DFT results

delta-AuSn (P63/mmc) by DFT (PBE) → formation enthalpy -0.2 eV/atom; vs measured: formation enthalpy = -31 kJ/mol (nickel arsenide structure)
cubic perovskite MnKF3 by TPSS (remark: doubtful: it includes the strain energy of another functional's geometry) → formation enthalpy -2.6 eV/atom